Calculated properties

Calculations on a freestanding (001)-oriented monoclinic Hf0.5Zr0.5O2 (P21/c) thin film with a thickness of 6 cation layers (interleaved Hf and Zr planes, top and bottom surfaces each with 2 H2O adsorbed per 27 Å² cell) with r2SCAN+rVV10 (remark: not checked against measurements; sensitive to the arrangement of H) yield an absolute difference in E_vac between the top and bottom surfaces of 0.25 eV and a ΔIP vs. bare film (bulk VBM reference, mean of both surfaces) of -1.35 eV.
Calculations on a freestanding (001)-oriented monoclinic ZrO2 (P21/c) thin film with a thickness of 6 cation layers (1 HCl adsorbed on each surface per 27 Å² cell) with LDA on r2SCAN+rVV10 geometries (remark: not checked against measurements; sensitive to the arrangement of H) yield an absolute difference in E_vac between the top and bottom surfaces of 0.03 eV.
With r2SCAN+rVV10, we obtain for a substrate-free HfO2 film 8 cation layers thick, cut parallel to the (100) plane of the tetragonal P42/nmc crystal (indices for (a, b, c) = (3.6, 3.6, 5.2) Å, substitutional NH on O sites, 1 per 37 Å² on each side) (remark: not checked against measurements; the film left that phase as it relaxed, and what it became depends on the search; sensitive to the arrangement of H) an absolute difference in E_vac between the top and bottom surfaces of 0.00 eV.